Simulation summary

We ran r2SCAN meta-GGA on Ni12CuB5 (space group Immm, #71) and found that its formation energy is -0.2 eV per atom.

When HfZnAl (space group Imma, #74) is calculated with r2SCAN meta-GGA, the bulk modulus is 126 GPa.

When Nb2VSe4 (space group C2/m, #12) is calculated with r2SCAN meta-GGA, the mean Bader basin volume (Nb) is 14.4 Å³, the mean Bader basin volume (V) is 11.3 Å³ and the mean Bader basin volume (Se) is 24.8 Å³.

When Ni3AuAl2 (space group P4/mmm, #123) is calculated with r2SCAN meta-GGA, the volume is 12 Å³ per atom.

We ran r2SCAN shifted to the HSE06 gap on Ba3Hf2TiO9 (space group P-3m1) and found that its refractive index at long wavelengths is 2.09, its electronic permittivity is 4.39, its refractive index at 589 nm is 2.14, its birefringence at long wavelengths is 0.001, its birefringence at 589 nm is 0.001 and its Abbe number is 30.

We ran r2SCAN+rVV10 on C2H14N2O6P2 (space group P21/c, #14) and found that its electrons per atom (filled shells, C 2p) is 2.9, its band centre from the valence band top (filled shells, C 2p) is -4.45 eV, its electrons per atom (filled shells, H 1s) is 0.6, its band centre from the valence band top (filled shells, H 1s) is -5.25 eV, its electrons per atom (filled shells, P 3p) is 1.5 and its band centre from the valence band top (filled shells, P 3p) is -4.95 eV.

We ran r2SCAN meta-GGA on La4AgZn3 (space group P4/mmm, #123) and found that its elastic constant (C11) is 70.7 GPa, its elastic constant (C12) is 40.4 GPa, its elastic constant (C13) is 41.5 GPa, its elastic constant (C33) is 66.7 GPa, its elastic constant (C44) is 31.9 GPa and its elastic constant (C66) is 33.2 GPa.

When Ba4OI6 (space group P63mc, #186) is calculated with r2SCAN+rVV10 shifted to the HSE06 gap, the refractive index at 589 nm (across c) is 2.04 and the refractive index at 589 nm (along c) is 2.05.

We ran r2SCAN meta-GGA on CuGe2As3 (space group Cc, #9) and found that its elastic constant (C11) is 140 GPa, its elastic constant (C12) is 42.8 GPa, its elastic constant (C13) is 34.8 GPa, its elastic constant (C22) is 140 GPa, its elastic constant (C23) is 35.6 GPa and its elastic constant (C33) is 145 GPa.

We ran r2SCAN meta-GGA on Sr2Mg3In2 (space group C2/m, #12) (remark: metallic, and in good metals electrons carry most of the heat) and found that its bulk over shear modulus is 1.78, its longitudinal sound speed is 3.88 km/s, its transverse sound speed is 2.20 km/s, its mean sound speed is 2.45 km/s, its Debye temperature is 235 K and its minimum lattice thermal conductivity is 0.48 W/(m K).

When MgTi4Rh5 (space group P4/mmm, #123) is calculated with r2SCAN meta-GGA, the states at the Fermi level per eV per atom of its element (Ti 3d) is 1.13 and the states at the Fermi level per eV per atom of its element (Rh 4d) is 0.61.

When SrCuScS3 (space group P21/m) is calculated with r2SCAN meta-GGA, the quadrupole coupling size (Cu) is 6.41 MHz, the highest NQR line (Cu) is 3.40 MHz, the field gradient Vzz (Sc) is -1.19 ×10²¹ V/m², the field gradient's asymmetry (Sc) is 0.65, the quadrupole coupling size (Sc) is 6.35 MHz and the highest NQR line (Sc) is 1.30 MHz.

We ran r2SCAN meta-GGA on Sc6Ge2Se3S (space group C2/m) and found that its states at the Fermi level per eV per atom of its element (Sc 3d) is 0.53, its states at the Fermi level per eV per atom of its element (Ge 4s) is 0.002, its states at the Fermi level per eV per atom of its element (Ge 4p) is 0.093, its states at the Fermi level per eV per atom of its element (Se 4p) is 0.057 and its states at the Fermi level per eV per atom of its element (S 3p) is 0.037.

We ran r2SCAN meta-GGA on Co3Ni4Rh2 (space group C2/m, #12) and found that its magnetisation is 1.22 T and its spin polarisation at Fermi level is -68 %.

When Cs2Rb3Br3F2 (space group I4/mmm, #139) is calculated with r2SCAN+rVV10, the electron effective mass is 0.47 electron masses.

We ran r2SCAN+U on CaCu(SeO3)2 (space group C2/c, #15) and found that its quadrupole coupling size (Cu) is 45.9 MHz, its highest NQR line (Cu) is 23.0 MHz, its field gradient Vzz (Se) is -34.9 ×10²¹ V/m² and its field gradient's asymmetry (Se) is 0.16.

We ran r2SCAN meta-GGA on Pt2AgB2 (space group I4/mmm, #139) and found that its nearest neighbours (Pt–B) is 2.13 Å and its nearest neighbours (Pt–Ag) is 2.84 Å.

When LiPuO2(PO4) (space group P-1) is calculated with r2SCAN+U, the sizes of spin moments (with spin-orbit coupling, Pu) is 1.51 μB and the net spin moment (with spin-orbit coupling) is 1.86 μB per formula unit.

We ran r2SCAN meta-GGA on RbLiCd3O4 (space group Cm, #8) and found that its electron density of states mass is 0.27 m_e, its effective density of conduction states at 300 K is 3.6e+18 per cm³, its distance to the next conduction band is 3.79 eV, its hole mass is 3.3 m_e, its hole density of states mass is 4.1 m_e and its effective density of valence states at 300 K is 2.1e+20 per cm³.

When ordered SrMg0.5Zn2.5 (space group Cmcm, #63) is calculated with r2SCAN meta-GGA, the field gradient Vzz (Mg) is 1.66 ×10²¹ V/m², the field gradient's asymmetry (Mg) is 0.53, the quadrupole coupling size (Mg) is 7.99 MHz and the highest NQR line (Mg) is 2.28 MHz.

We ran r2SCAN meta-GGA on V4Ga3Al2 (space group C2/m) and found that its mean Bader charge (V) is 0.44 e, its mean Bader charge (Ga) is -0.80 e and its mean Bader charge (Al) is 0.32 e.

We ran r2SCAN meta-GGA on Sc2AgAu3 (space group P4mm, #99) and found that its interband ε2 (0.5 eV) is 12, its interband ε2 (0.75 eV) is 8.1, its interband ε2 (1 eV) is 9.0, its interband ε2 (1.25 eV) is 13, its interband ε2 (1.5 eV) is 16 and its interband ε2 (2 eV) is 20.

When MgSn2Se4 (space group C2/m, #12) is calculated with r2SCAN+rVV10, the bulk modulus is 44 GPa.

When CaSc3Fe (space group Pm-3m, #221) is calculated with r2SCAN meta-GGA, the volume is 25 Å³ per atom.